First-principles data

## hydroxylated m-ZrO2(-111) at a bridging OH coverage of 4.5 nm⁻², surface Zr atom (bonded to 6 O, and to O of the adsorbate; 1.5 Å below the adsorbate-free surface's top heavy atom; one of 2 alike) beside reacted 2,2,6,6-tetramethyl-3,5-heptanedione (enol) (split into C11H19O2 (on Zr) and H (on O)), coverage 0.56 per nm²
r2SCAN+rVV10 results
remark: other products may be lower
shortest bond length Zr-O: 2.06 Å
longest bond length Zr-O: 2.35 Å
bond length Zr-O (to the adsorbate): 2.35 Å